Simulation summary

Within r2SCAN+rVV10, AgSr2BaCl8 [P-1, No. 2] is found to have an energy of formation of -2.31 eV/atom.
Within r2SCAN meta-GGA, PdSrBa14 [Amm2, No. 38] is found to have an energy of formation of -0.04 eV/atom.